{"compound": "tetragonal ordered Ga0.5Al0.5Sb", "space_group": "#115", "system": "point defect Bi_Ga, ordered phase of the alloy", "method": "HSE06 hybrid DFT", "distance from the Bi atom to its nearest neighbour, Sb (charge +2) [Å]": 2.88, "displacement of the Bi atom from the lattice site (charge +2) [Å]": 0.02, "distance from the Bi atom to its nearest neighbour, Sb (charge +1) [Å]": 2.93, "displacement of the Bi atom from the lattice site (charge +1) [Å]": 0.02, "distance from the Bi atom to its nearest neighbour, Sb (charge 0) [Å]": 2.95, "displacement of the Bi atom from the lattice site (charge 0) [Å]": 0.09}